With r²SCAN, we obtain for La2Pt4CuAl3 (P-4m2) a unscreened plasma energy of free electrons of 4.09 eV, a least unscreened plasma energy over polarisations of 2.63 eV, a lowest plasmon of 12.84 eV, a plasmonic quality −ε1/ε2 at 633 nm of 0.41, a sunlight absorbed by an opaque piece of 39 % and a daylight through a 10 nm film of 32 %.
Calculations on NaLiH2 (R-3m) with HSE06 yield a theoretical band gap of 5.2 eV.